Computed values

Q: What does r²SCAN give for Ni2IrS4 (Imma)?
A: The plasma frequency is 2.30 eV, the rms Fermi velocity is 2.23 ×10⁵ m/s, the resistivity times mean free path is 24.7 ×10⁻¹⁶ Ω m², the lowest plasma frequency is 2.00 eV, the highest plasma frequency is 2.73 eV and the resistivity times mean free path along best axis is 17.8 ×10⁻¹⁶ Ω m².

Task: estimate the r²SCAN result for Ga4LaNi2Ru (R-3m, rhombohedral).
Answer: plasma frequency 3.99 eV, rms Fermi velocity 4.60 ×10⁵ m/s, resistivity times mean free path 15.1 ×10⁻¹⁶ Ω m², lowest plasma frequency 2.40 eV, highest plasma frequency 4.59 eV and resistivity times mean free path along best axis 11.6 ×10⁻¹⁶ Ω m²

Q: What does r²SCAN give for Sc2Ti4Ge3N3 (C2/c)?
A: The plasma frequency is 3.31 eV, the rms Fermi velocity is 3.46 ×10⁵ m/s, the resistivity times mean free path is 17.6 ×10⁻¹⁶ Ω m², the lowest plasma frequency is 2.12 eV, the highest plasma frequency is 3.82 eV and the resistivity times mean free path along best axis is 14.3 ×10⁻¹⁶ Ω m².

Task: estimate the r²SCAN result for CoPPd (P4/nmm, tetragonal).
Answer: plasma frequency 2.54 eV, rms Fermi velocity 3.68 ×10⁵ m/s, resistivity times mean free path 32.4 ×10⁻¹⁶ Ω m², lowest plasma frequency 2.50 eV, highest plasma frequency 2.63 eV and resistivity times mean free path along best axis 32.1 ×10⁻¹⁶ Ω m²

Q: What does r²SCAN give for InRu5Si4 (P4/mmm, tetragonal)?
A: The plasma frequency is 4.97 eV, the rms Fermi velocity is 7.89 ×10⁵ m/s, the resistivity times mean free path is 16.5 ×10⁻¹⁶ Ω m², the lowest plasma frequency is 3.51 eV, the highest plasma frequency is 5.56 eV and the resistivity times mean free path along best axis is 13.3 ×10⁻¹⁶ Ω m².

Task: estimate the r²SCAN result for PtZn2Al (Pmmn).
Answer: plasma frequency 6.50 eV, rms Fermi velocity 9.71 ×10⁵ m/s, resistivity times mean free path 11.7 ×10⁻¹⁶ Ω m², lowest plasma frequency 5.59 eV, highest plasma frequency 7.35 eV and resistivity times mean free path along best axis 9.66 ×10⁻¹⁶ Ω m²

Task: estimate the r²SCAN result for Au2In3La2 (C2/m, monoclinic).
Answer: plasma frequency 3.61 eV, rms Fermi velocity 4.30 ×10⁵ m/s, resistivity times mean free path 18.2 ×10⁻¹⁶ Ω m², lowest plasma frequency 3.34 eV, highest plasma frequency 4.02 eV and resistivity times mean free path along best axis 15.5 ×10⁻¹⁶ Ω m²

Task: estimate the r²SCAN result for Zr4Sn2CN (P-3m1).
Answer: plasma frequency 4.83 eV, rms Fermi velocity 6.60 ×10⁵ m/s, resistivity times mean free path 14.8 ×10⁻¹⁶ Ω m², lowest plasma frequency 2.80 eV, highest plasma frequency 5.58 eV and resistivity times mean free path along best axis 11.3 ×10⁻¹⁶ Ω m²

Task: estimate the r²SCAN result for Ge5Sr3 (Cmcm, orthorhombic).
Answer: plasma frequency 2.60 eV, rms Fermi velocity 4.07 ×10⁵ m/s, resistivity times mean free path 31.2 ×10⁻¹⁶ Ω m², lowest plasma frequency 2.30 eV, highest plasma frequency 2.77 eV and resistivity times mean free path along best axis 28.2 ×10⁻¹⁶ Ω m²

Task: estimate the r²SCAN result for CuInS2 (P3m1, trigonal).
Answer: plasma frequency 0.69 eV, rms Fermi velocity 1.85 ×10⁵ m/s, resistivity times mean free path 222 ×10⁻¹⁶ Ω m², lowest plasma frequency 0.62 eV, highest plasma frequency 0.73 eV and resistivity times mean free path along best axis 190 ×10⁻¹⁶ Ω m²

Task: estimate the r²SCAN result for F7Fr2Hg2 (C2/m, monoclinic).
Answer: plasma frequency 1.73 eV, rms Fermi velocity 2.93 ×10⁵ m/s, resistivity times mean free path 48.5 ×10⁻¹⁶ Ω m², lowest plasma frequency 0.17 eV, highest plasma frequency 2.98 eV and resistivity times mean free path along best axis 16.4 ×10⁻¹⁶ Ω m²

Task: estimate the r²SCAN result for TlSr(CO3)2 (C2/c).
Answer: plasma frequency 1.32 eV, rms Fermi velocity 2.89 ×10⁵ m/s, resistivity times mean free path 85.0 ×10⁻¹⁶ Ω m², lowest plasma frequency 0.87 eV, highest plasma frequency 1.85 eV and resistivity times mean free path along best axis 49.1 ×10⁻¹⁶ Ω m²

Task: estimate the r²SCAN result for AsLa5Sn3 (P63/mcm, hexagonal).
Answer: plasma frequency 0.53 eV, rms Fermi velocity 2.03 ×10⁵ m/s, resistivity times mean free path 376 ×10⁻¹⁶ Ω m², lowest plasma frequency 0.46 eV, highest plasma frequency 0.64 eV and resistivity times mean free path along best axis 275 ×10⁻¹⁶ Ω m²

Task: estimate the r²SCAN result for Ga4La (I4/mmm, tetragonal).
Answer: plasma frequency 5.12 eV, rms Fermi velocity 8.31 ×10⁵ m/s, resistivity times mean free path 17.0 ×10⁻¹⁶ Ω m², lowest plasma frequency 2.93 eV, highest plasma frequency 5.92 eV and resistivity times mean free path along best axis 13.2 ×10⁻¹⁶ Ω m²

Task: estimate the r²SCAN result for FeIrNbPt (I-4m2, tetragonal).
Answer: plasma frequency 5.36 eV, rms Fermi velocity 5.57 ×10⁵ m/s, resistivity times mean free path 10.5 ×10⁻¹⁶ Ω m², lowest plasma frequency 5.31 eV, highest plasma frequency 5.46 eV and resistivity times mean free path along best axis 10.5 ×10⁻¹⁶ Ω m²

Q: What does r²SCAN give for CMgMnRu2 (P4/mmm, tetragonal)?
A: The plasma frequency is 3.10 eV, the rms Fermi velocity is 2.78 ×10⁵ m/s, the resistivity times mean free path is 15.4 ×10⁻¹⁶ Ω m², the lowest plasma frequency is 2.94 eV, the highest plasma frequency is 3.41 eV and the resistivity times mean free path along best axis is 13.6 ×10⁻¹⁶ Ω m².

Q: What does r²SCAN give for InOTi3 (Pm-3m, cubic)?
A: The plasma frequency is 3.89 eV, the rms Fermi velocity is 3.70 ×10⁵ m/s, the resistivity times mean free path is 12.2 ×10⁻¹⁶ Ω m² and the spin polarisation of current is 13 %.

Task: estimate the r²SCAN result for IrTi (P4/mmm, tetragonal).
Answer: plasma frequency 6.19 eV, rms Fermi velocity 4.78 ×10⁵ m/s, resistivity times mean free path 6.83 ×10⁻¹⁶ Ω m², lowest plasma frequency 5.61 eV, highest plasma frequency 7.22 eV and resistivity times mean free path along best axis 5.29 ×10⁻¹⁶ Ω m²

Task: estimate the r²SCAN result for BaGeIn (P3m1, trigonal).
Answer: plasma frequency 3.38 eV, rms Fermi velocity 5.82 ×10⁵ m/s, resistivity times mean free path 25.5 ×10⁻¹⁶ Ω m², lowest plasma frequency 3.31 eV, highest plasma frequency 3.41 eV and resistivity times mean free path along best axis 25.3 ×10⁻¹⁶ Ω m²

Task: estimate the r2SCAN+rVV10 result for As2BiSn (R-3m, rhombohedral).
Answer: plasma frequency 7.60 eV, rms Fermi velocity 11.8 ×10⁵ m/s, resistivity times mean free path 10.4 ×10⁻¹⁶ Ω m², lowest plasma frequency 7.39 eV, highest plasma frequency 7.99 eV and resistivity times mean free path along best axis 9.47 ×10⁻¹⁶ Ω m²

Task: estimate the r²SCAN result for CaIn4Mg3 (P4/mmm, tetragonal).
Answer: plasma frequency 6.85 eV, rms Fermi velocity 11.1 ×10⁵ m/s, resistivity times mean free path 12.2 ×10⁻¹⁶ Ω m², lowest plasma frequency 6.65 eV, highest plasma frequency 6.95 eV and resistivity times mean free path along best axis 12.2 ×10⁻¹⁶ Ω m²

Q: What does r²SCAN give for Ag2Ca3Ge4 (C2/m, monoclinic)?
A: The plasma frequency is 3.10 eV, the rms Fermi velocity is 4.25 ×10⁵ m/s, the resistivity times mean free path is 23.3 ×10⁻¹⁶ Ω m², the lowest plasma frequency is 2.00 eV, the highest plasma frequency is 3.92 eV and the resistivity times mean free path along best axis is 15.4 ×10⁻¹⁶ Ω m².

Q: What does r²SCAN give for CaMg2 (Fd-3m, cubic)?
A: The plasma frequency is 5.11 eV, the rms Fermi velocity is 6.54 ×10⁵ m/s and the resistivity times mean free path is 13.6 ×10⁻¹⁶ Ω m².

Task: estimate the r²SCAN result for Pd2Si3Y2 (Cmcm, orthorhombic).
Answer: plasma frequency 2.65 eV, rms Fermi velocity 3.43 ×10⁵ m/s, resistivity times mean free path 27.2 ×10⁻¹⁶ Ω m², lowest plasma frequency 2.03 eV, highest plasma frequency 3.45 eV and resistivity times mean free path along best axis 17.2 ×10⁻¹⁶ Ω m²

Q: What does r²SCAN give for GaInTi2 (P4/mmm, tetragonal)?
A: The plasma frequency is 4.54 eV, the rms Fermi velocity is 4.64 ×10⁵ m/s, the resistivity times mean free path is 11.4 ×10⁻¹⁶ Ω m², the lowest plasma frequency is 3.90 eV, the highest plasma frequency is 4.83 eV and the resistivity times mean free path along best axis is 10.3 ×10⁻¹⁶ Ω m².

Task: estimate the r²SCAN result for Nb6SbSn (Amm2, orthorhombic).
Answer: plasma frequency 2.94 eV, rms Fermi velocity 3.34 ×10⁵ m/s, resistivity times mean free path 21.7 ×10⁻¹⁶ Ω m², lowest plasma frequency 2.37 eV, highest plasma frequency 3.50 eV and resistivity times mean free path along best axis 18.0 ×10⁻¹⁶ Ω m²

Q: What does r²SCAN give for Ca12MgZn5 (Immm, orthorhombic)?
A: The plasma frequency is 2.79 eV, the rms Fermi velocity is 3.18 ×10⁵ m/s, the resistivity times mean free path is 22.0 ×10⁻¹⁶ Ω m², the lowest plasma frequency is 2.31 eV, the highest plasma frequency is 3.36 eV and the resistivity times mean free path along best axis is 15.8 ×10⁻¹⁶ Ω m².

Task: estimate the r²SCAN result for AgGaZn (C2/m, monoclinic).
Answer: plasma frequency 7.17 eV, rms Fermi velocity 10.8 ×10⁵ m/s, resistivity times mean free path 10.8 ×10⁻¹⁶ Ω m², lowest plasma frequency 6.77 eV, highest plasma frequency 7.58 eV and resistivity times mean free path along best axis 9.92 ×10⁻¹⁶ Ω m²

Q: What does r²SCAN give for Ag3In2Mg4 (C2/m, monoclinic)?
A: The plasma frequency is 6.64 eV, the rms Fermi velocity is 10.5 ×10⁵ m/s, the resistivity times mean free path is 12.3 ×10⁻¹⁶ Ω m², the lowest plasma frequency is 6.33 eV, the highest plasma frequency is 6.83 eV and the resistivity times mean free path along best axis is 11.5 ×10⁻¹⁶ Ω m².

Task: estimate the r²SCAN result for CuRuZr3 (Cmcm, orthorhombic).
Answer: plasma frequency 2.91 eV, rms Fermi velocity 2.68 ×10⁵ m/s, resistivity times mean free path 17.2 ×10⁻¹⁶ Ω m², lowest plasma frequency 2.60 eV, highest plasma frequency 3.41 eV and resistivity times mean free path along best axis 12.8 ×10⁻¹⁶ Ω m²

Task: estimate the r²SCAN result for AuMn2Pd (Pmmm, orthorhombic).
Answer: plasma frequency 5.16 eV, rms Fermi velocity 7.03 ×10⁵ m/s, resistivity times mean free path 13.8 ×10⁻¹⁶ Ω m², lowest plasma frequency 4.15 eV, highest plasma frequency 5.61 eV and resistivity times mean free path along best axis 11.7 ×10⁻¹⁶ Ω m²

Q: What does r²SCAN give for AlLa3Ni (P42/mnm, tetragonal)?
A: The plasma frequency is 2.28 eV, the rms Fermi velocity is 2.57 ×10⁵ m/s, the resistivity times mean free path is 26.2 ×10⁻¹⁶ Ω m², the lowest plasma frequency is 2.08 eV, the highest plasma frequency is 2.38 eV and the resistivity times mean free path along best axis is 24.4 ×10⁻¹⁶ Ω m².